Computed values

Q: What does r²SCAN give for intermetallic Fe6GaAl5 (Cmmm) (transition: Néel)?
A: The energy of disordered spins above the order is 209 meV per spin, the share of their size that disordered spins keep is 97 % and the change of pressure as the spins disorder is 0.8 GPa.

Task: estimate the r²SCAN result for MgCrO4 (magnesium chromium oxide) (Cmcm).
Answer: shear modulus 48 GPa and Young's modulus 118 GPa

Task: estimate the r²SCAN result for silicon in an interstitial position in intermetallic Pt2Ga2Al (P-3m1) (remark: with one Ga atom pushed out of its site, with the framework broken).
Answer: binding energy of one added Si atom -2.26 eV

Q: What does r2SCAN+rVV10 give for Ag3In2(PO4)3 (C2/c)?
A: The energy of formation is -1.89 eV per atom.

Task: estimate the r²SCAN result for intermetallic La3Mn4Sn4(011) (Immm) (remark: on (011), with the saddle 0.41 eV below the gas).
Answer: barrier to splitting gaseous H2O in r2SCAN 0.00 eV

Q: What does r²SCAN give for ilmenite-type TiZnO3 (R-3)?
A: The volume is 10.3 Å³ per atom.

Q: What does r2SCAN+rVV10 give for Ba9Zn4N (I4/m)?
A: The energy of formation is -0.21 eV per atom.

Task: estimate the r2SCAN+rVV10 result for InS2 (indium sulfide) (C2/m).
Answer: shear modulus 16 GPa and Young's modulus 43 GPa

Task: estimate the the study of doping limits (r2SCAN, against HSE06's band edges) result for GaAlO3 (gallium aluminum oxide) (Pna2_1).
Answer: n-type doping limit below the conduction-band bottom 0.47 eV and p-type doping limit above the valence-band top 1.68 eV

Q: What does an estimate of Ce³⁺'s light (r2SCAN+U ΔSCF and a learned potential's force constants, scaled to measurement) give for Ca(OH)2 (P21/c)?
A: The estimated energy of Ce³⁺'s 5d-4f emission is 3.24 eV.

Q: What does r2SCAN+rVV10 give for the (10-12) surface of Sc3GeN2 (P63/mmc)?
A: The work function is 3.22 eV.

Q: What does HSE06 give for Rb3NaNb4P8O32 (P1)?
A: The energy of formation is -2.50 eV per atom.

Task: estimate the r²SCAN result for YHTe (P-6m2).
Answer: volume 19.6 Å³ per atom

Task: estimate the r²SCAN result for nitrogen in an interstitial position in Mg2As2O7·2H2O (P2_1/c).
Answer: change of the cell's net moment with one N atom added 1 μB

Task: estimate the HSE06 result for Mg2Sn2AsP3 (C2).
Answer: theoretical band gap 1.92 eV

Q: What does r²SCAN give for Sr32TaV7N32 (P1)?
A: The density is 4.66 g/cm³, the energy above competing phases is 25 meV/atom and the cohesive energy is 4.60 eV/atom.